Simulation summary

orthorhombic Ge<sub>2</sub>ZrHfO<sub>6</sub> (No. 25) / DFT (r2SCAN) / electron effective mass m* 0.52 m_0